First-principles data

At the r2SCAN+rVV10 level, polar orthorhombic (Pca21) HfO2 with Ni on 6.25% of the cation sites and compensating vacancies on 3.12% of the O sites (stress-free, one quasi-random Hf30Ni2O62 cell, single domain, axis 1 the long one and 3 along the polarization as counted from fluorite) (remark: not checked against measurements) shows an elastic constant C44 of 82 GPa, an elastic constant C55 of 84 GPa and an elastic constant C66 of 113 GPa.
At the DFT-PBEsol level, polar orthorhombic (Pca21) HfO2 with In on 12.5% of the cation sites and Ta on 12.5% of the cation sites (stress-free, one quasi-random Hf24In4Ta4O64 cell, single domain, axis 1 the long one and 3 along the polarization as counted from fluorite) (remark: not checked against measurements) shows an elastic constant C44 of 86 GPa, an elastic constant C55 of 82 GPa and an elastic constant C66 of 121 GPa.
According to DFT-PBEsol, polar o-ZrO2 with 6.25% of the cations replaced by Sc and 1.56% of the O sites left vacant as compensation (zero stress, single Zr30Sc2O63 SQS, single domain, axis 1 ∥ long axis, axis 3 ∥ P (fluorite reference)) (remark: not checked against measurements) has an elastic constant C44 of 75 GPa, an elastic constant C55 of 77 GPa and an elastic constant C66 of 109 GPa.
At the DFT-r2SCAN level, polar o-phase Hf0.5Zr0.5O2 (Pca2_1) doped with Al on 6.25% of cation sites, with 1.56% of the O sites vacant for charge compensation and a further 1.56% vacant uncompensated (zero stress, single Hf15Zr15Al2O62 SQS, single domain, axis 1 ∥ long axis, axis 3 ∥ P (fluorite reference)) (remark: not checked against measurements) shows an elastic constant C44 of 73 GPa, an elastic constant C55 of 58 GPa and an elastic constant C66 of 102 GPa.
At the DFT-PBEsol level, polar orthorhombic ZrO2 with Ti substituting for 12.5% of the cations ((111) layer strained biaxially by +2%, random alloy modelled by a single Zr28Ti4O64 SQS, no domain walls, long axis as 1 and polarization direction as 3, fluorite taken as the nonpolar reference) (remark: not checked against measurements) shows an elastic constant C44 of 68 GPa, an elastic constant C55 of 23 GPa and an elastic constant C66 of 80 GPa.
According to r2SCAN+rVV10, polar o-ZrO2 with 18.8% of the cations replaced by Tm and 4.69% of the O sites left vacant as compensation (zero stress, single Zr26Tm6O61 SQS, single domain, axis 1 ∥ long axis, axis 3 ∥ P (fluorite reference)) (remark: not checked against measurements; the polar phase is strongly distorted) has an elastic constant C44 of 64 GPa, an elastic constant C55 of 63 GPa and an elastic constant C66 of 72 GPa.
At the DFT-PBEsol level, ZrO2:(Mg,Ta) in the polar Pca2₁ phase, on 3.12% and 6.25% of cation sites respectively (zero stress, single Zr29Ta2MgO64 SQS, single domain, axis 1 ∥ long axis, axis 3 ∥ P (fluorite reference)) (remark: not checked against measurements) shows an elastic constant C44 of 80 GPa, an elastic constant C55 of 81 GPa and an elastic constant C66 of 117 GPa.
At the DFT (LDA) level, polar orthorhombic ZrO2 with Ti substituting for 6.25% of the cations ((111) layer strained biaxially by +2%, random alloy modelled by a single Zr30Ti2O64 SQS, no domain walls, long axis as 1 and polarization direction as 3, fluorite taken as the nonpolar reference) (remark: not checked against measurements) shows an elastic constant C44 of 76 GPa, an elastic constant C55 of 57 GPa and an elastic constant C66 of 106 GPa.
At the DFT-r2SCAN level, HfO2:(La,Ta) in the polar Pca2₁ phase, on 6.25% and 6.25% of cation sites respectively ((001) layer strained biaxially by +2%, random alloy modelled by a single Hf28La2Ta2O64 SQS, no domain walls, long axis as 1 and polarization direction as 3, fluorite taken as the nonpolar reference) (remark: not checked against measurements) shows an elastic constant C44 of 81 GPa, an elastic constant C55 of 41 GPa and an elastic constant C66 of 89 GPa.
At the DFT-PBEsol level, polar orthorhombic Hf0.5Zr0.5O2 (space group Pca2₁) ((111) layer strained biaxially by +3%, random alloy modelled by a single Hf16Zr16O64 SQS, no domain walls, long axis as 1 and polarization direction as 3, fluorite taken as the nonpolar reference) (remark: not checked against measurements) shows an elastic constant C44 of 74 GPa, an elastic constant C55 of 46 GPa and an elastic constant C66 of 93 GPa.
At the DFT (LDA) level, polar o-Hf0.5Zr0.5O2 with 6.25% of the cations replaced by Ca and 3.12% of the O sites left vacant as compensation ((001) layer strained biaxially by -2%, random alloy modelled by a single Hf15Zr15Ca2O62 SQS, no domain walls, long axis as 1 and polarization direction as 3, fluorite taken as the nonpolar reference) (remark: not checked against measurements) shows an elastic constant C44 of 81 GPa, an elastic constant C55 of 79 GPa and an elastic constant C66 of 116 GPa.
According to DFT-PBEsol, polar orthorhombic (Pca21) ZrO2 with Be on 3.12% of the cation sites and compensating vacancies on 1.56% of the O sites ((111) film at -2% biaxial strain, one quasi-random Zr31BeO63 cell, single domain, axis 1 the long one and 3 along the polarization as counted from fluorite) (remark: not checked against measurements) has an elastic constant C44 of 80 GPa, an elastic constant C55 of 88 GPa and an elastic constant C66 of 118 GPa.